Q: What does r2SCAN give for CuIn5Se4S4 (F-43m)?
A: The magnetic moment per atom is 0.00 μB/atom.